Computed values

SnSiO4 (P2), -3% uniaxial strain along [010] | PBE | calculated minimum vertical band gap: 2.176 eV
WSSe (P-3m1, #164), +1% strain applied along the [11-20] axis | PBE+D3(BJ) | average transverse strain: -0.167 %
PbCa3 (Pm-3m, #221), +1% biaxial strain parallel to (110) | r²SCAN | calculated bandgap energy: 0.0 eV
YCI, two-dimensional structure, uniaxial strain εxx = +3%, x ∥ shortest lattice vector | PBEsol | E_vac − EF: 4.4 eV